Computed values

formula  case  functional  result
D019 Zr3Al  -  WC  DOS within ~0.2 eV of E_F 0.844 states/eV per atom
AlN (aluminum nitride)  2D sheet  PBE+D3  E_vac − E_CBM 1.91 eV